Computed values

According to DFT (PBEsol), neutral interstitial Li (Li_i) in ordered In0.5Ga0.5AlSe3 (space group No. 146) (relative to the pure elements, supercell of 30 atoms) (remark: doubtful) has an E_form of -1.01 eV.